Task: estimate the AM05 result for IrRhZnAl (P42/mmc) (remark: doubtful: it includes the strain energy of another functional's geometry).
Answer: E − E(F-43m ordering) 10.25 meV atom⁻¹

Q: What does TASK give for Hf2Sn3S4Se6 (P3m1) (-0.75% biaxial strain in the (0001) plane)?
A: The direction-averaged hole mass mh (harmonic mean) is 0.331 mₑ.

Task: estimate the PBEsol result for Cu3AlS4 (I-42m, no. 121) (remark: doubtful: the average over energy may be far from the value at the Fermi level itself, and can even change the other way).
Answer: density of states within about 0.2 eV of the Fermi energy 0.670 states/eV per atom

Q: What does WC give for Rb2MgMnF6 (Fm-3m, no. 225) (ferromagnetic)?
A: The computed energy band gap is 2.84 eV.

Q: What does PBE0 give for C8H8N18O8 (P-1, no. 2)?
A: The computed Eg (direct) is 3.720 eV.

Q: What does r2SCAN give for MoCr2Ge (Ama2, no. 40) (-2% (010) biaxial strain)?
A: The atomic volume is 12.6 Å³/atom.

Task: estimate the PET-OMat-S (machine-learned potential) result for Co3Pt5 (P4/mmm, no. 123).
Answer: Hill shear modulus 90.14 GPa, VRH-averaged elastic modulus E 233.0 GPa, elastic stiffness constant C11 369.4 GPa, elastic stiffness constant C12 77.97 GPa, elastic stiffness constant C13 135.4 GPa and elastic stiffness constant C33 255.4 GPa

Q: What does SevenNet-l3i5 (machine-learned potential) give for MgLu2HfO6 (R3)?
A: The lowest q = 0 optical phonon frequency ν_opt (minus sign if imaginary) is 111.1 1/cm.

Q: What does PBEsol give for AlGa3N4 (Pmm2, no. 25)?
A: The Hill shear modulus is 109.2 GPa, the VRH-averaged elastic modulus E is 275.2 GPa, the νH is 0.261, the Vickers hardness HV from an empirical formula is 16.48 GPa and the polycrystalline P-wave velocity is 7.868 km s⁻¹.

Task: estimate the LDA result for Fe5PdNi6 (Cmmm, no. 65) (-4.5% axial strain in the [100] direction).
Answer: magnetic moment per atom 1.41 μB per atom

Q: What does r2SCAN give for Zr4HfTaMo2C8 (C2/m, no. 12) (+2% (001) biaxial strain)?
A: The unit cell dimension a is 11.41 Å, the unit-cell parameter b is 6.584 Å, the c is 6.463 Å, the ρ is 8.561 g/cm^3, the mean nearest-neighbour distance is 2.282 Å and the minimum distance from Zr to its nearest neighbors is 2.321 Å.

Task: estimate the PET-OMat-S (machine-learned potential) result for Au2Pb (Fd-3m, no. 227) (-0.5% (001) biaxial strain).
Answer: ΔE vs. the undeformed cell 0.086 meV atom⁻¹ and ⟨σ∥⟩ (tension positive) -0.117 GPa